Computed values

With HSE, we obtain for a (10-10)-oriented film of nickel zinc germanide (Ni₆Zn₂Ge) (slab thickness of about 12 Å, indexed in the ordered cell, Ni atoms nearest the surface replaced with Pt) a vacuum work function of 4.95 eV.
Calculations on As substituting for Ge (next to 2 Ge, 3 Si, 3 Ti and 2 Zr) in ZrTi3Ge3Si5 (P2) (1 in 9) with r²SCAN yield a near-Fermi-level density of states (DOS, window half-width ≈ 0.4 eV) of 0.331 states/eV per atom.
Calculations on As replacing Se (As_{Se}) (next to 1 Cd and 3 Zn) in Cd₃Zn₂S₂Se₃ (Cm) (on 1 of 9 sublattice sites) with r²SCAN yield an energy of substitution of 2.15 eV.
Calculations on Ga substituting for Ti in Ti3Pt (Pm-3n) (1 in 24) with HSE yield a near-Fermi-level density of states (DOS, window half-width ≈ 0.4 eV) of 0.757 states/eV per atom.